Simulation summary

formula & space group & system & method & remark & formation energy [eV/atom] \\
\hline
Sr$_{2}$AlTaO$_{6}$ & #123 & initial structure: P4/mmm, variant 1 & DFT-LDA & doubtful: it includes the strain energy of another functional's geometry & -3.47 \\
Ta$_{5}$WMo$_{4}$ & #123 & - & r2SCAN+rVV10 & - & -0.17 \\
Ru3NiGa2 & P-3m1 & - & RPA@PBEsol & doubtful: it includes the strain energy of another functional's geometry & -0.17 \\
CuGeSiP$_{3}$ & #8 & - & r²SCAN & - & -0.15 \\
Mn$_{4}$GaGe$_{3}$ & #146 & - & SevenNet-l3i5 (machine-learned potential) & - & -0.15 \\
Al$_{2}$Ni & #140 & - & HSE & doubtful: it includes the strain energy of another functional's geometry & -0.51 \\
TaV$_{3}$Pd$_{4}$ & #2 & - & r²SCAN & - & -0.23 \\
Mg3STe2 & Imm2 & - & HSE & doubtful: it includes the strain energy of another functional's geometry & -1.18 \\
CdSn$_{2}$O$_{3}$ & #99 & - & r2SCAN+D3(BJ) & - & -1.21 \\
In$_{4}$GaPSb$_{4}$ & #160 & - & r²SCAN & - & -0.18 \\
Ba$_{3}$CaPb$_{2}$O$_{9}$ & #164 & - & GGA-PBEsol & - & -1.88 \\
LaAu$_{4}$In$_{2}$ & #139 & - & r²SCAN & - & -0.58 \\
Cs$_{2}$Ba$_{2}$AsSb & #99 & - & GGA-PBEsol & - & -0.76 \\
C$_{3}$Br$_{5}$AuClN & #11 & - & r2SCAN+D3(BJ) & - & 0.06 \\
CdSnSTe & #119 & - & GGA-PBEsol & - & -0.33 \\
Ga6AlN3P4 & R3m & - & SCAN+rVV10 & doubtful: it includes the strain energy of another functional's geometry & -0.35 \\